Calculated properties

zinc-blende InP (space group F-43m), Cd on In's site next to Si on In's site, charge 0, atom: P with 1 Si at 2.26 Å, 2 In at 2.60 Å and 1 Cd at 2.61 Å, 2.3 Å from the defect by r2SCAN meta-GGA => Bader charge of P (ground state) -1.03 e, change in the Bader charge of P (from the perfect crystal) -0.21 e
3C-gallium phosphide, Pd_Ga center, charge state -3 by r2SCAN meta-GGA => Bader charge of P (mean over 4 atoms 2.3 Å from the defect's centre) -0.63 e, Bader charge of Ga (mean over 11 atoms 3.8 Å from the defect's centre) 0.77 e